Formula; Symmetry; System; Method; Remark; Result
La2YNi2B2N3; I4/mmm; (100) slab, 3.6 Å film; r²SCAN+rVV10; doubtful; density of states within about 0.2 eV of the Fermi level 0.443 states/eV per atom
Sc4TiIn5; P4/mmm; (110) slab, 4.4 Å film; r²SCAN; -; "density of states within about 0.2 eV of the Fermi level 0.521 states/eV per atom; spin polarisation near the Fermi level 21.88 %; largest spin moment on one atom 1.141 μB"
WNiSi; Pnma; (001) slab, 10.4 Å film; r²SCAN+rVV10; -; density of states within about 0.2 eV of the Fermi level 0.565 states/eV per atom
AuIn2SnBi; P3m1; (11-20) slab, 4.5 Å film; r²SCAN; doubtful; density of states within about 0.2 eV of the Fermi level 0.410 states/eV per atom
FeSi; Pm-3m; (110) surface, 17.4 Å film; HISS; -; density of states within about 0.2 eV of the Fermi level 0.145 states/eV per atom
Zr2TaMoC4; R3m; (11-20) slab, 4.8 Å film; optB88-vdW; -; density of states within about 0.2 eV of the Fermi level 0.420 states/eV per atom
VCu2; P6/mmm; (11-20) slab, 8.3 Å film; PBEsol; -; density of states within about 0.2 eV of the Fermi level 1.080 states/eV per atom
CaIr2Zn4; I4/mmm; -; r²SCAN; -; density of states within about 0.2 eV of the Fermi level 0.487 states/eV per atom
Ni3Sn4; R-3m; (10-11) slab, 10.5 Å film; r²SCAN; -; density of states within about 0.2 eV of the Fermi level 0.509 states/eV per atom
Nb2Ni; I4/mcm; (100) slab, 9.2 Å film; r²SCAN; -; density of states within about 0.2 eV of the Fermi level 1.141 states/eV per atom
Ti4Co3; P63/m; (0001) surface, 10.5 Å film; vdW-DF-cx; -; density of states within about 0.2 eV of the Fermi level 0.995 states/eV per atom
BaNi2Si; -; (100)-oriented film, about 10 Å thick; optPBE-vdW; -; density of states within about 0.2 eV of the Fermi level 0.598 states/eV per atom